With scalar-relativistic Hartree-Fock, we obtain for a free pair of neutral cobalt and palladium atoms (lowest electronic state found, relative to the separate atoms) (remark: not checked against measurements) an interaction energy ΔE_int at 0.7 Å of 561.7 eV, an interaction energy ΔE_int at 0.8 Å of 324.5 eV, an interaction energy ΔE_int at 0.9 Å of 196.9 eV, an interaction energy ΔE_int at 1 Å of 124.0 eV, an interaction energy ΔE_int at 1.1 Å of 80.02 eV and an interaction energy ΔE_int at 1.2 Å of 51.99 eV. With scalar-relativistic Hartree-Fock, we obtain for a free pair of neutral calcium and palladium atoms (lowest electronic state found, relative to the separate atoms) (remark: not checked against measurements) an interaction energy ΔE_int at 0.6 Å of 935.1 eV, an interaction energy ΔE_int at 0.7 Å of 542.5 eV, an interaction energy ΔE_int at 0.8 Å of 315.2 eV, an interaction energy ΔE_int at 0.9 Å of 189.7 eV, an interaction energy ΔE_int at 1 Å of 118.4 eV and an interaction energy ΔE_int at 1.1 Å of 75.75 eV. Calculations on an isolated pair of neutral Mg and Cr atoms (lowest electronic state found, relative to the separate atoms) with scalar-relativistic ωB97M-V (remark: not checked against measurements) yield an interaction energy ΔE_int at 1 Å of 64.51 eV, an interaction energy ΔE_int at 1.1 Å of 42.09 eV, an interaction energy ΔE_int at 1.2 Å of 27.90 eV, an interaction energy ΔE_int at 1.3 Å of 19.23 eV, an interaction energy ΔE_int at 1.4 Å of 13.62 eV and an interaction energy ΔE_int at 1.5 Å of 9.692 eV. Calculations on a free pair of neutral arsenic and tellurium atoms (lowest electronic state found, relative to the separate atoms) with scalar-relativistic r²SCAN (remark: not checked against measurements; the basis may hold a barely bound electron too tightly) yield an interaction energy ΔE_int at 0.4 Å of 4876.0 eV. With scalar-relativistic PBE0, we obtain for an isolated pair of neutral He and Ti atoms (lowest electronic state found, relative to the separate atoms) (remark: not checked against measurements) an interaction energy ΔE_int at 0.25 Å of 716.3 eV, an interaction energy ΔE_int at 0.3 Å of 485.3 eV, an interaction energy ΔE_int at 0.35 Å of 336.8 eV, an interaction energy ΔE_int at 0.4 Å of 239.3 eV, an interaction energy ΔE_int at 0.45 Å of 173.9 eV and an interaction energy ΔE_int at 0.5 Å of 129.3 eV. With scalar-relativistic PBE0, we obtain for a free pair of neutral lithium and iodine atoms (lowest electronic state found, relative to the separate atoms) (remark: not checked against measurements) an interaction energy ΔE_int at 0.1 Å of 10567.4 eV, an interaction energy ΔE_int at 0.125 Å of 7308.7 eV, an interaction energy ΔE_int at 0.15 Å of 5346.5 eV, an interaction energy ΔE_int at 0.2 Å of 3177.2 eV, an interaction energy ΔE_int at 0.25 Å of 2020.9 eV and an interaction energy ΔE_int at 0.3 Å of 1341.3 eV. Calculations on a free pair of neutral helium and tellurium atoms (lowest electronic state found, relative to the separate atoms) with scalar-relativistic PBE0 (remark: not checked against measurements) yield an interaction energy ΔE_int at 0.8 Å of 57.69 eV, an interaction energy ΔE_int at 0.9 Å of 35.86 eV, an interaction energy ΔE_int at 1 Å of 22.40 eV, an interaction energy ΔE_int at 1.1 Å of 14.14 eV, an interaction energy ΔE_int at 1.2 Å of 9.075 eV and an interaction energy ΔE_int at 1.3 Å of 5.983 eV. Calculations on a free pair of neutral boron and strontium atoms (lowest electronic state found, relative to the separate atoms) with scalar-relativistic LDA (remark: not checked against measurements) yield an interaction energy ΔE_int at 0.9 Å of 66.18 eV, an interaction energy ΔE_int at 1 Å of 41.71 eV, an interaction energy ΔE_int at 1.1 Å of 26.42 eV, an interaction energy ΔE_int at 1.2 Å of 16.99 eV, an interaction energy ΔE_int at 1.3 Å of 11.15 eV and an interaction energy ΔE_int at 1.4 Å of 7.443 eV. With scalar-relativistic ωB97M-V, we obtain for a free pair of neutral iodine and xenon atoms (lowest electronic state found, relative to the separate atoms) (remark: not checked against measurements) an interaction energy ΔE_int at 1.4 Å of 83.58 eV, an interaction energy ΔE_int at 1.5 Å of 60.02 eV, an interaction energy ΔE_int at 1.6 Å of 43.19 eV, an interaction energy ΔE_int at 1.8 Å of 22.89 eV, an interaction energy ΔE_int at 2 Å of 12.10 eV and an interaction energy ΔE_int at 2.2 Å of 6.232 eV. With scalar-relativistic ωB97M-V, we obtain for a free pair of neutral gallium and indium atoms (lowest electronic state found, relative to the separate atoms) (remark: not checked against measurements) an interaction energy ΔE_int at 1.3 Å of 43.71 eV, an interaction energy ΔE_int at 1.4 Å of 28.27 eV, an interaction energy ΔE_int at 1.5 Å of 18.35 eV, an interaction energy ΔE_int at 1.6 Å of 11.85 eV, an interaction energy ΔE_int at 1.8 Å of 4.595 eV and an interaction energy ΔE_int at 2 Å of 1.286 eV. Calculations on a free pair of neutral rubidium and xenon atoms (lowest electronic state found, relative to the separate atoms) with scalar-relativistic MP2 (remark: not checked against measurements) yield an interaction energy ΔE_int at 1.5 Å of 52.47 eV, an interaction energy ΔE_int at 1.6 Å of 39.11 eV, an interaction energy ΔE_int at 1.8 Å of 21.93 eV, an interaction energy ΔE_int at 2 Å of 12.25 eV, an interaction energy ΔE_int at 2.2 Å of 6.772 eV and an interaction energy ΔE_int at 2.4 Å of 3.693 eV. With scalar-relativistic PBE0, we obtain for a free pair of neutral hydrogen and barium atoms (lowest electronic state found, relative to the separate atoms) (remark: not checked against measurements) an interaction energy ΔE_int at 0.25 Å of 745.0 eV, an interaction energy ΔE_int at 0.3 Å of 502.0 eV, an interaction energy ΔE_int at 0.35 Å of 352.2 eV, an interaction energy ΔE_int at 0.4 Å of 256.9 eV, an interaction energy ΔE_int at 0.45 Å of 193.6 eV and an interaction energy ΔE_int at 0.5 Å of 149.5 eV.